Calculated properties

With HSE06, we obtain for C in an interstitial position paired with Sb at a substitutional site in diamond cubic Si [Fd3̄m, #227] (charge +2, spin 1/2, about Cs symmetry, nucleus: Sb with 4 Si at 2.57 to 2.68 Å, part of the defect, 3.86 Å from the atom with the most spin) a ¹²¹Sb nuclear quadrupole coupling constant of -49.0 MHz, an asymmetry parameter of the electric-field-gradient (EFG) tensor of 0.24, a N↑ − N↓ in the atom's Voronoi cell of 0.001 electrons, a l = 1 component of the spin population in the atom's PAW sphere of -0.001 electrons and a d-projected spin magnetization within the atom's PAW sphere of 0.001 electrons. Calculations on Sb incorporated on the Ga sublattice in α-GaN (charge +1, spin 1/2, about C3v symmetry, nucleus: Sb with 4 N at 2.07 to 2.12 Å, part of the defect, 2.12 Å from the atom with the most spin) with HSE06 yield a ¹²¹Sb nuclear quadrupole coupling constant of -11.1 MHz, an asymmetry parameter of the electric-field-gradient (EFG) tensor of 0.00, a N↑ − N↓ in the atom's Voronoi cell of 0.194 electrons, a l = 0 projected spin population in the atom's PAW sphere of 0.212 electrons, a l = 1 component of the spin population in the atom's PAW sphere of -0.045 electrons and an atomic f spin population ρ_f (PAW sphere) of 0.031 electrons. With PBEsol on HSE06 geometries, we obtain for Sb incorporated on the Al sublattice in alpha-Al₂O₃ (charge -1, spin 1/2, about C3 symmetry, nucleus: Sb with 3 O at 2.08 Å, part of the defect and with the most spin) a ¹²¹Sb nuclear quadrupole coupling constant of 893 MHz and a N↑ − N↓ in the atom's Voronoi cell of 0.501 electrons. Calculations on Sb incorporated on the Si sublattice in β-Si₃N₄ [P6₃/m, #176] (charge 0, spin 1/2, about Cs symmetry, nucleus: Sb with 4 N at 1.99 to 2.03 Å, part of the defect and with the most spin) with PBEsol on HSE06 geometries (remark: this charge is never the stable one) yield a ¹²¹Sb nuclear quadrupole coupling constant of -93.0 MHz and a N↑ − N↓ in the atom's Voronoi cell of 0.303 electrons. With PBEsol on HSE06 geometries, we obtain for Sb incorporated on the Zn sublattice in wurtzite ZnO [P6₃mc, #186] (charge +2, spin 1/2, about C3v symmetry, nucleus: Sb with 4 O at 1.99 Å, part of the defect and with the most spin) (remark: this charge is never the stable one) a ¹²¹Sb nuclear quadrupole coupling constant of -26.0 MHz and a N↑ − N↓ in the atom's Voronoi cell of 0.190 electrons.